DFT results

crystal	space group	case	functional	remark	surface energy [J/m²]
Ag1 Zn1 Zr4(110) slab	P4/mmm, tetragonal	9.2 Å thick film	DFT-HSE06	doubtful: it includes the strain energy of another functional's geometry	1.83